At the r²SCAN level, the 96 O atoms in amorphous InGaZnO$_{4}$ (a-InGaZnO$_{4}$) (sample 5, generated by quenching, no defect introduced) (remark: not checked against measurements; a learned potential made the glass) shows an initial-state ⟨ΔE$_{B}$⟩ for O 1s (6 sites coordinated by 2 In, 1 Ga and 1 Zn, relative to ⟨E$_{B}$⟩ of all O sites) of 0.03 eV, a mean initial-state 1s binding energy of the 3 O atoms bound to 2 In and 1 Zn minus that of all O atoms of -0.19 eV, a mean initial-state 1s binding energy of the 4 O atoms bound to 2 In and 2 Zn minus that of all O atoms of -0.07 eV, a mean initial-state 1s binding energy of the 7 O atoms bound to 3 In and 1 Ga minus that of all O atoms of 0.12 eV, a mean initial-state 1s binding energy of the 5 O atoms bound to 3 In and 1 Zn minus that of all O atoms of -0.02 eV and a mean initial-state 1s binding energy of the 4 O atoms bound to 1 In and 2 Ga minus that of all O atoms of 0.00 eV.